## hexagonal digallium trisulfide (11-20), terminated by Ga5S9 over Ga, from the bulk band edges
hybrid DFT (HSE06) results
electron affinity: 4.1 eV

## hafnium(IV) oxide (Pca21), complex formed by a substitutional tantalum impurity at the hafnium site and a substitutional nitrogen impurity at the oxygen site
DFT (r2SCAN) results
lowest energy found relative to the nearest pair (charge 0, 4.59 Å apart): 0.40 eV